Simulation summary

formula  space group  system  functional  enthalpy of formation [eV per atom]
Fe5Si2B  I4/mcm  -  DFT-r2SCAN  -0.22
Ti2CuSn  Fm-3m  no spin  DFT-r2SCAN  -0.14